{"compound": "breaking of the Ge-O bond in a cluster model of GeO, Ge(OH)-OGeOH, on reaction with HCl in the aqueous phase", "system": "3 extra explicit H2O, [preassociated etchant] = 1 M, associative mechanism", "method": "PBE0-D3(BJ)/SMD//B3LYP-D4", "remark": "this method missed its lab check", "Gibbs energy barrier at 25 °C (largest rise from the reactants or any minimum reached first) [kJ/mol]": 26.0, "log10 of the Eyring rate per bond in s⁻¹ (25 °C, 1 mol/L of preassociated etchant)": 8.2}
{"compound": "a-In-Ga-O (cation ratio In:Ga = 1:5)", "system": "Ga atom (bonded to 4 O; 3.65 Å from the defect) at an O vacancy (charge 0; the missing O was bonded to 3 Ga; nearest metals Ga at 1.5 Å, Ga at 1.7 Å, Ga at 1.9 Å, Ga at 3.6 Å and Ga at 3.6 Å)", "method": "HSE06 on r2SCAN geometries", "remark": "such values missed their lab check; a learned potential made the glass", "quadrupole coupling C_Q of ⁷¹Ga [MHz]": 19.1}
{"compound": "amorphous HfO₂ with a surface fluorine density of 6.7 nm⁻²", "system": "F atom (bonded to C; one of 6 alike) of intact adsorbed hexafluoroacetylacetone (enol), coverage 0.84 × 10¹⁴ cm⁻²", "method": "r2SCAN ΔSCF on r2SCAN+rVV10 geometries", "remark": "its lab check passed, but had no case like this; one small patch, and a learned potential made the glass; the surface is metastable, as it has a lower form; a bond of the surface opens", "core-level F 1s binding energy (from the vacuum level of the adsorbate-free surface, calibrated to one measured line) [eV]": 693.58}
{"compound": "α-cristobalite SiO₂(101) surface with 4.9 single silanol groups per nm²", "system": "band of the Si-O stretch of OH bonded to Si (mixed with the bend of OH bonded to Si; motion of the slab's own bonds; one mode per cell) at the reacting site after the step O-HfCl3* + H → O-HfCl2* + HCl (earlier: HfCl4 binds at O-H and loses Cl as HCl), 1.6 nm² per periodic cell", "method": "PBEsol", "remark": "the product may have lower forms", "mean length of the stretching bonds [Å]": 1.650}
{"compound": "a-Ga-Zn-O (cation ratio Ga:Zn = 2:1)", "system": "H atom (of a hydroxyl; nearest O at 1.005 and 1.60 Å; its O has Ga at 1.86 Å (which has 3 O), Zn at 2.05 Å (4 O)) at an O vacancy holding two H (charge +2; as one H on metal and a hydroxyl; the missing O was bonded to 2 Ga and 2 Zn; nearest metals Ga at 1.7 Å, Ga at 2.3 Å, Zn at 2.4 Å, Zn at 2.5 Å and Ga at 3.5 Å)", "method": "HSE06 on r2SCAN geometries", "remark": "such values missed their lab check, which had only other elements; a learned potential made the glass", "quadrupole coupling C_Q of ²H [MHz]": 0.179, "field-gradient asymmetry η": 0.12}
{"compound": "amorphous In-Ga-Zn-O (In:Ga:Zn = 1:3:6)", "system": "Zn atom (bonded to 4 O; 3.79 Å from the defect) at an O vacancy holding one H (charge -1; as H on metal; the missing O was bonded to 2 Ga and 2 Zn; nearest metals Zn at 1.8 Å, Zn at 2.2 Å, Ga at 2.7 Å, Ga at 3.1 Å and Ga at 3.4 Å)", "method": "r²SCAN", "remark": "such values missed their lab check; a learned potential made the glass; it may ionize in a larger cell; metals trap two of the electrons, and in HSE06 such forms are almost never as stable as charge +1; the sign means little, as η is near 1", "quadrupole coupling C_Q of ⁶⁷Zn [MHz]": 20.3, "field-gradient asymmetry η": 0.93}
{"compound": "reaction Al(C₂H₅)₃* → Al(C₂H₅)₂* + C₂H₅* on Al-terminated RuAl(100) precovered with 7.4 CO per nm²", "system": "slab cell with a surface area of 1.07 nm²", "method": "RPBE//rev-vdW-DF2", "remark": "the layer rearranges into a lower form than its reference; the barrier may be too high, as the path starts above the reactants' lowest state; the surface itself rearranges; the layer rearranges into a higher form than its reference, and a lower one may exist; an earlier saddle may be higher; the reactant is unbound in this method, so this means little", "activation barrier from the adsorbed reactant [eV]": 1.45}
{"compound": "a-In-Ga-O (cation ratio In:Ga = 3:1)", "system": "In atom (bonded to 5 O and 1 H; to 5 O without the defect; 1.96 Å from the defect) at an O vacancy holding two H (charge +2; as one H on metal and a hydroxyl; the missing O was bonded to 3 In and 1 Ga; nearest metals Ga at 2.0 Å, In at 2.1 Å, In at 2.2 Å, In at 2.4 Å and In at 3.6 Å)", "method": "LAK on r2SCAN geometries", "remark": "such values missed their lab check, which had only other elements; a learned potential made the glass; the sign means little, as η is near 1", "quadrupole coupling C_Q of ¹¹⁵In [MHz]": -242}
{"compound": "a Ga dangling bond (backed by three N) with added H near the interface of HfO2 on GaN(0001)", "system": "0.7 Å into the GaN from interface 1, the Ga face, (0001), of GaN against HfO2", "method": "HISS", "remark": "one site in one model; a lower structure may be missing; a form with H as a separate proton is probably lower; not checked against measurements", "binding energy (positive if bound) relative to a free H atom (charge 0 before and after) [eV]": 3.59, "binding energy (positive if bound) relative to a free H atom (Fermi level at the VBM of GaN) [eV]": 0.24}
{"compound": "Cr at a Σ = 19 (116)[1-10] symmetric tilt GB in body-centred cubic Mo", "system": "Γ = 1/0.61 atoms/nm²", "method": "PBEsol", "remark": "only its sign in r2SCAN was checked against measurements", "Rice-Wang change in the work of separation per solute atom (negative if embrittling) (solute left where the cleavage finds it) [eV]": 0.97}
{"compound": "Si(110), with one H on each top Si atom", "system": "ordered monolayer of the alkyne C6H10 (Si-H* + R-C≡CH → Si-CH=CHR*, R = butyl)", "method": "r2SCAN+rVV10 on rev-vdW-DF2 geometries", "remark": "this kind of calculation missed its lab check", "packing density with the lowest energy per molecule (out of 3.19 and 4.79) [molecules/nm²]": 3.19}
{"compound": "bare amorphous Al2O3", "system": "N atom (bonded to 2 H and C, and to Al of the surface) of intact adsorbed aniline, coverage 0.90 per nm²", "method": "HSE06 ΔSCF on r2SCAN+rVV10 geometries", "remark": "one small patch, and a learned potential made the glass", "core-level N 1s binding energy (from the vacuum level of the adsorbate-free surface, calibrated to one measured line) [eV]": 407.29}
{"compound": "reaction Ru(Me-amd)2(CO)2(g) + 17/2 O2(g) → Ru(s) + 6 CO2(g) + 4 HCN(g) + 7 H2O(g)", "system": "Me-amd: N,N'-dimethylacetamidinate", "method": "rev-vdW-DF2", "remark": "this method missed its lab check, putting depositions too far uphill", "electronic reaction energy [eV]": -29.63, "reaction free energy with each gas at 1 bar (200 °C) [eV]": -34.90, "reaction free energy with each gas at 1 bar (300 °C) [eV]": -35.94, "reaction free energy with each gas at 1 bar (400 °C) [eV]": -36.98}
{"compound": "4H-silicon carbide", "space_group": "No. 186", "system": "B_C-Sc_Si pair, 4H polytype, charge -1, spin 1/2, on the hexagonal site of C and the quasi-cubic site of Si, about Cs symmetry, nucleus: Sc with 3 C at 2.11 to 2.15 Å and 1 B at 2.15 Å, part of the defect, 2.15 Å from the atom with the most spin", "method": "HSE06", "remark": "not checked against measurements", "quadrupole coupling eQVzz/h of ⁴⁵Sc [MHz]": -16.2, "field-gradient asymmetry η": 0.71}
{"compound": "amorphous Al₂O₃ film on amorphous SiO₂", "system": "Si atom (bonded to 4 O at 1.56 to 1.77 Å; 2.6 Å from the defect's centre; 3.9 Å into the amorphous SiO2 from the interface) at an O vacancy (charge +2; 4.8 Å into the amorphous SiO2 from the interface) in a stack", "method": "r2SCAN ΔSCF on HSE06 geometries", "remark": "atoms' shifts narrowly missed their lab check; one small model of the interface; atoms move off their sites; the frozen core made Si's shifts 12% too large in test molecules", "core-level Si 2p binding-energy shift (relative to the same atom without the defect) [eV]": 1.78}
{"compound": "amorphous In-Ga-Zn-O (In:Ga:Zn = 2:3:1)", "system": "Zn atom (bonded to 5 O; 3.98 Å from the defect) at an O vacancy (charge 0; the missing O was bonded to 2 In, 1 Ga and 1 Zn; nearest metals Zn at 1.6 Å, Ga at 1.7 Å, In at 2.4 Å, In at 2.6 Å and In at 3.5 Å)", "method": "r²SCAN", "remark": "not checked against measurements; a learned potential made the glass; with the core hole its sign may differ", "initial-state Zn 1s binding-energy shift (relative to its element's mean in the defect-free film) [eV]": 0.28, "initial-state Zn 1s binding-energy shift (relative to the same atom without the defect) [eV]": 0.20}